First-principles data

1. NaCl-type praseodymium monobismuthide: r2SCAN+rVV10 formation energy -1.22 eV atom⁻¹; vs experiment: formation enthalpy = -47.8 kcal/mol (NaCl type)
2. ZnBe₃Se₄ (space group P4̄3m): HSE06 hybrid DFT formation energy -0.89 eV atom⁻¹
3. HfOsSb (space group F4̄3m): r2SCAN meta-GGA formation energy -0.42 eV atom⁻¹
4. CeRuRh (space group Imma): r2SCAN meta-GGA formation energy -0.51 eV atom⁻¹
5. TiVO4 (space group C2/m): r2SCAN meta-GGA formation energy -2.94 eV atom⁻¹
6. PtTeSe (space group P2₁/m): r2SCAN+D4 formation energy -0.42 eV atom⁻¹
7. FeCo₄Ni₈ (space group I4/m): r2SCAN meta-GGA formation energy -0.03 eV atom⁻¹
8. Sc₄NiCd (space group F4̄3m): r2SCAN meta-GGA formation energy -0.31 eV atom⁻¹
9. Ag₇Sn₃ (space group P2₁/m): r2SCAN+rVV10 formation energy 0.03 eV atom⁻¹
10. Ca₁₂HfTi₁₁(BO₃)₂₄ (space group P1̄): r2SCAN meta-GGA formation energy -3.06 eV atom⁻¹
11. Zr₃Ta₂C₅ (space group R3̄m): r2SCAN meta-GGA formation energy -0.92 eV atom⁻¹
12. fcc calcium metal (space group Fm3̄m): r2SCAN meta-GGA formation energy 0.00 eV atom⁻¹
13. Fe₂Pt₃Al (space group Cmmm): r2SCAN meta-GGA formation energy -0.58 eV atom⁻¹
14. perovskite DyVO₃: r2SCAN+U formation energy -3.32 eV atom⁻¹
15. SrSc₄Pd₅ (space group P4/mmm): r2SCAN meta-GGA formation energy -0.84 eV atom⁻¹
16. Hf₂RuAl₃ (space group P6₃/mmc): r2SCAN meta-GGA formation energy -0.65 eV atom⁻¹